Calculated properties

Compound & Space group & System & Method & Result \\
\hline
VS2O8 & R3 & neutral missing oxygen atom (Va_O) (site 3 of 8), 33-atom simulation cell & HSE06 & computed gap between filled and empty levels 2.500 eV; net spin moment of the cell 3 μB; largest spin moment on one atom 0.794 μB \\
In2Ga3N5 & R3m & oxygen atom occupying a nitrogen lattice site (ON) (site 2 of 5), 6.67% O substitution & PBEsol & computed gap between filled and empty levels 0.000 eV \\